Crystal, Symmetry, Case, Functional, Remark, Result
chalcopyrite GaAgSe2, -, "(110) slab, 8.6 Å thick", AM05, doubtful: it includes the strain energy of another functional's geometry, specific surface energy 0.30 J/m²
tetragonal CrB, -, "(110) slab, 4.1 Å thick", r2SCAN, -, specific surface energy 3.02 J/m²
MgSnGeO5, Amm2, -, SevenNet-0 (machine-learned potential), -, volume 12.3 Å^3/atom
Pt2Ni3, C2/m, "(001) surface, 8.3 Å film", PBEsol, -, electron work function 4.93 eV